the aqueous-phase scission of the Si-C linkage by OH⁻ in the Si(OH)$_{3}$-CH$_{3}$ cluster representing an organosilicate low-κ dielectric (6 additional explicit water molecules, 1 M etchant, associative mechanism) was studied in PBE0-D3(BJ)/SMD//B3LYP-D4 (remark: this method missed its lab check; B3LYP-D4 and ωB97M-V disagree, so the saddle may be misplaced), where its largest free energy barrier at 25 °C measured from the reactants or any preceding minimum equals 143.4 kJ/mol and its log10 of the reaction rate per bond in 1/s from the Eyring equation at 25 °C with 1 M etchant equals -12.3.